First-principles data

W on H-terminated diamond(110) by r2SCAN → interface energy 2.59 J/m²
P63/mmc Cd(0001) on Fd-3m C(111) by r²SCAN+rVV10 with HSE06 band edges (remark: this method failed a lab check: a barrier's change between two metals on one substrate) → electron barrier 4.03 eV, hole barrier 1.28 eV
Tl/F-terminated diamond(111) interface by r²SCAN with HSE06 band edges (remark: this method failed its lab check) → electron barrier 0.26 eV, hole barrier 5.04 eV
Rh(111) on Ta2O5(110) (B-type pentoxide structure) by r²SCAN+rVV10 (remark: this method failed a lab check: a work of adhesion's change between two substrates) → work of separation 1.46 J/m², work of adhesion (at most twice the metal's surface energy) 1.46 J/m², contact angle 117 degrees
MgO(100) covered by SnO(001) by r²SCAN+rVV10 → work of separation 0.29 J/m², shortest distance across 3.51 Å, interface dipole 0.00 eV
Li₂CeN₂(0001) on a BP(111)B substrate by r²SCAN+rVV10 with HSE06 band edges → valence offset (film less substrate) -1.57 eV, conduction offset (film less substrate) -0.84 eV
Fd-3m Si(100) on C2/c ZrMo2O8(001) by r²SCAN+rVV10 → work of separation 1.37 J/m², shortest distance across 1.67 Å, interface dipole -0.33 eV
Rb₂S(110) on a SrCN₂(011̄2) substrate by r²SCAN+rVV10 with HSE06 band edges → valence offset (film less substrate) 0.45 eV, conduction offset (film less substrate) -0.99 eV
crystalline HfMoC₂/amorphous HfSiO₄ stack, interfacial oxygen 2 nm⁻² by r²SCAN with HSE06 band edges (remark: a learned potential made the glass; doubtful) → hole barrier 3.252 eV
Ti₃Ga/3C-SiC(001) interface by r²SCAN with HSE06 band edges (remark: this method failed its lab check) → electron barrier 0.24 eV, hole barrier 1.98 eV
BaSiO₃(001) on a BAs(110) substrate by r²SCAN+rVV10 with HSE06 band edges → valence offset (film less substrate) -3.21 eV, conduction offset (film less substrate) 1.50 eV
I41/amd HfSiO4(101) on P42/nmc HfO2(100) by r²SCAN+rVV10 → work of separation 2.47 J/m², shortest distance across 2.03 Å, interface dipole 0.36 eV